Calculated properties

| formula | symmetry | system | functional | remark | result |
|---|---|---|---|---|---|
| NiCaSi2 | - | (11-20)-oriented slab, approximately 8 Å thick, indexed in the ordered unit cell, with Sr on the outermost Ca sites | DFT-HSE06 | - | calculated band gap 0.00 eV |
| Pb3InZr5 | No. 193 | Ge_In, 1 in every 4 substituted | DFT-PBEsol | - | substitution energy -1.48 eV |
| Ga2V2Nb | No. 12 | - | PET-OMat-S (machine-learned potential) | - | formation energy -0.19 eV/atom |
| L11 CuPt | - | Ge_Pt, 1 in every 16 substituted | DFT-PBEsol | doubtful | substitution energy 0.23 eV |
| body-centered tetragonal Ga(110) surface | - | film thickness 18.0 Å | DFT (LDA) | - | density of states within about 0.2 eV of the Fermi level 0.405 states/eV per atom |
| Ca2BN2F(001) surface | No. 62 | film thickness 14.9 Å | OFR2 | - | electron affinity 1.93 eV |
| Fe6Pd8CoNi | Cmmm | - | EAM (force field) | - | transverse speed of sound in a polycrystal 2.320 km/s; elastic Debye temperature 328.1 K |
| SnVS4 | No. 14 | - | DFT-PBEsol | - | lattice constant a 5.856 Å; lattice constant b 6.183 Å; lattice constant c 6.211 Å; density 4.405 g/cm³; mean distance to the nearest neighbour 2.327 Å; β of the conventional cell 92.86 ° |
| La3PSe2(001) surface | No. 71 | film thickness 6.4 Å | HSEsol | doubtful: it includes the strain energy of another functional's geometry | surface energy 0.84 J/m2 |
| LaO2(010) surface | No. 38 | film thickness 3.7 Å | DFT-r2SCAN | - | calculated smallest direct gap 3.073 eV |
| V4W3 | I4/mmm | - | DFT-PBEsol | without LO-TO splitting | highest zone-center phonon frequency 313 cm-1 |
| Zr2Hf3CN4(110) surface | No. 107 | film thickness 4.5 Å | PET-OMat-S (machine-learned potential) | - | surface energy 1.30 J/m2 |
| Cd3MgSTe3(11-20) surface | No. 160 | film thickness 11.2 Å | r²SCAN+SOC | doubtful: it includes the strain energy of another functional's geometry | surface energy 0.28 J/m2 |
| AgAu5(010) surface | No. 65 | film thickness 12.4 Å | DFT-HSE06 | doubtful | work function 4.87 eV |
| Ni2Y2O7 | No. 227 | - | PBEsol0 | - | calculated widest gap near the Fermi level 2.487 eV; calculated gap between filled and empty levels 2.487 eV |
| ReMg7P4N12 | No. 1 | near configuration | DFT-r2SCAN | doubtful | calculated widest gap near the Fermi level 1.047 eV |
| Hg7STe6 | I-4m2 | neutral Hg vacancy (site 1 of 4), 28-atom cell | DFT (LDA) | - | largest spin moment on one atom 0.000 μB |
| Mo2Nb3 | No. 139 | Vac_Mo^{0}, calculated in a cell of 25 atoms | DFT-PBEsol | - | density of states within about 0.4 eV of the Fermi level 0.845 states/eV per atom |
| AgScSrSSe2(110) surface | No. 63 | film thickness 3.8 Å | MS1 | - | electron affinity 3.41 eV |
| LiCO2 | No. 14 | N_C, 1 in every 8 substituted | DFT-PBEsol | - | net spin moment of the cell 1 μB; largest spin moment on one atom 0.206 μB |
| NbMoSe2Te2 | P-6m2 | neutral Nb vacancy, 24-atom cell, from the pure elements | DFT-r2SCAN | doubtful: it includes the strain energy of another functional's geometry | formation energy 4.61 eV |
| Ga3AuPd4Sr2 | No. 115 | Vac_Pd^{0} (site 1 of 3), calculated in a cell of 30 atoms | DFT-r2SCAN | - | mean outward shift of the defect site's first shell of neighbours -0.170 Å; largest shift of a host atom 0.244 Å |
| MgLa2IrO6 | - | (010) film, about 8 Å thick | DFT-PBEsol | - | largest spin moment on one atom 0.465 μB |
| β-PbO2(110) surface | - | film thickness 10.6 Å | SevenNet-l3i5 (machine-learned potential) | - | surface energy 0.71 J/m2 |
| Ba3V2O8 | R-3m | Lu substituting for V, 1 in 4 | vdW-DF | - | net spin moment of the cell 0.001 μB; largest spin moment on one atom 0.001 μB |
| RhZrMg(100) surface | No. 129 | film thickness 16.2 Å | r²SCAN+D3(BJ)-ATM | - | work function 3.89 eV |
| monoclinic Y2O3 | C2/m | As substituting for O (site 5 of 5), 1 in 18 | DFT-HSE06 | - | substitution energy 7.53 eV |
| MoNb3CN2(100) surface | No. 71 | film thickness 8.7 Å | WC | - | work function 3.19 eV |
| RhSbO4 | No. 109 | - | DFT-HSE06 | - | calculated smallest direct gap 2.151 eV |
| RbMgSb | P4/nmm | (100) surface, 21.8 Å film | r²SCAN+D3(BJ) | doubtful: it includes the strain energy of another functional's geometry | surface energy 0.54 J/m2 |
| Cr2NbHf2N5 | No. 160 | O_N (next to 3 Hf and 3 Nb), 1 in every 20 substituted | DFT-PBEsol | - | density of states within about 0.4 eV of the Fermi level 0.436 states/eV per atom; spin polarisation near the Fermi level 18.56 %; net spin moment of the cell 17.99 μB; largest spin moment on one atom 2.179 μB |
| MnMg2I6 | No. 162 | - | DFT-r2SCAN | - | largest spin moment on one atom 4.631 μB |